Computed values

1. Al2TeSe in P-3m1: GW (G₀W₀@r2SCAN) calculated band gap 1.92 eV
2. Nb5Si3 in I4/mcm, at 8 GPa: hybrid DFT (HSE06) calculated band gap 0.00 eV [experiment: Nb5Si3 (I4/mcm) at ambient pressure: band gap 0 eV (metallic, no gap)]
3. CdHgSi2P4 in I-4: DFT (LDA) calculated band gap 1.28 eV
4. TiSn3S4Te4 in C2, +1.5% biaxial strain in the (100) plane, other dimensions held: DFT (r2SCAN) calculated band gap 0.00 eV
5. Ga<sub>2</sub>P<sub>2</sub>Se<sub>3</sub>Te<sub>3</sub> in P2/m: r2SCAN+D3(BJ) calculated band gap 0.00 eV
6. Ag<sub>3</sub>In in I4/mmm, [001] axis strained uniaxially by +1.6%: DFT (LDA) calculated band gap 0.00 eV
7. Cd<sub>3</sub>Zn<sub>2</sub>SSe<sub>4</sub> in R3m: DFT (LDA) calculated band gap 0.38 eV
8. Pd3Co7 in C2/m: optPBE-vdW calculated band gap 0.00 eV
9. SiSe2 in C2/c: r2SCAN0 calculated band gap 2.54 eV [experiment: SiSe2 (phase not stated): band gap 2.4 eV]
10. AlO in Imm2, biaxial ε<sub>∥</sub> = -3%, (010) plane: DFT (r2SCAN) calculated band gap 2.38 eV
11. Cs<sub>2</sub>Sr<sub>2</sub>PAs in P4mm, biaxial ε<sub>∥</sub> = -1.5%, (001) plane: PBEsol+D3(BJ) calculated band gap 1.09 eV
12. Ag<sub>4</sub>SiGeS<sub>6</sub> in P1, [100] axis strained uniaxially by +2%: hybrid DFT (HSE06) calculated band gap 1.91 eV
13. V5RhZn2 in P-4m2: DFT-PBEsol calculated band gap 0.00 eV
14. LiS in P6<sub>3</sub>/mmc, biaxial ε<sub>∥</sub> = +1.5%, (0001) plane: MN15 calculated band gap 4.48 eV
15. CuCdGaS<sub>3</sub> in Cm: hybrid DFT (HSE06) calculated band gap 1.41 eV
16. scheelite-type BaWO<sub>4</sub> in I4<sub>1</sub>/a, biaxial ε<sub>∥</sub> = -1.5%, (001) plane: DFT (r2SCAN) calculated band gap 5.16 eV